{"compound": "Cs2TiSe3", "space_group": "#63", "method": "r²SCAN+rVV10", "mean Bader basin volume (Cs) [Å³]": 38.8, "mean Bader basin volume (Ti) [Å³]": 10.5, "mean Bader basin volume (Se) [Å³]": 39.2}